| Compound | Case | Theory | Isotropic ¹³C hyperfine coupling a [MHz] | Axial ¹³C hyperfine coupling b (A∥ = a + 2b) [MHz] | Net spin on the atom (in its Voronoi cell) [electrons] |
|---|---|---|---|---|---|
| zinc-blende SiC | Ni at the Si position (NiSi), 3C polytype, charge 0, spin 1, about Cs symmetry, nucleus: C with 4 Si at 1.88 to 1.89 Å, 4.76 Å from the atom with the most spin, mean of 4 alike | DD-PBE0 on HSE06 geometries | 5.62 | 1.30 | 0.022 |